Computed values

PBE gives RbYTiO₄ in I4mm (remark: doubtful) a hole conductivity effective mass (directional harmonic mean) of 3.760 m₀. PBE predicts that Ca₃Zr₂HfO₉ in P3̄m1 has a hole conductivity effective mass (directional harmonic mean) of 1.417 m₀. vdW-DF-cx gives B₄N₃P in Amm2 a hole conductivity effective mass (directional harmonic mean) of 0.291 m₀. PBEsol gives chalcopyrite magnesium silicon phosphide (+0.8% axial strain in the [001] direction) a hole conductivity effective mass (directional harmonic mean) of 0.338 m₀, an E(ε) − E(0) of 0.121 meV/atom and an axial stress under uniaxial loading (tensile positive) of 0.251 GPa. revTPSS gives Li₂PbTeO₆ in R3 (remark: doubtful) a hole conductivity effective mass (directional harmonic mean) of 2.314 m₀. PBEsol gives ordered In₀.₂₅Ga₀.₂₅Al₀.₅P in R3m a hole conductivity effective mass (directional harmonic mean) of 0.346 m₀. PBEsol predicts that SnGe2Si3N8 in Pm (at 10 GPa) (remark: doubtful) has a hole conductivity effective mass (directional harmonic mean) of 1.971 m₀. LDA gives Hf3ZrO8 in Pm-3m a hole conductivity effective mass (directional harmonic mean) of 0.726 m₀. PBE+D3(BJ) gives ZrPtS4 in C2/m a hole conductivity effective mass (directional harmonic mean) of 0.593 m₀, a polycrystalline shear modulus in the Voigt-Reuss-Hill approximation of 17.11 GPa, an E_Hill of 44.43 GPa, a largest normal-mode wavenumber at the simulation cell's Brillouin-zone center of 341.4 1/cm, an energy relative to the ordered P2/m structure of -14.89 meV/atom and a Poisson's ratio (Hill) of 0.298. PBE+D3(BJ) gives Sn2S3Se in P3m1 (-3.6% biaxial strain in the (0001) plane, other dimensions held) (remark: doubtful: the gap is so narrow that the bands may be inverted) a hole conductivity effective mass (directional harmonic mean) of 0.452 m₀. WC predicts that ordered Ba₀.₅Ca₀.₅TiO₃ in Amm2 has a hole conductivity effective mass (directional harmonic mean) of 1.252 m₀. rSCAN gives a 2D sheet of indium monosulfide (biaxially strained in plane by +0.5%) a hole conductivity effective mass (directional harmonic mean) of 0.526 m₀.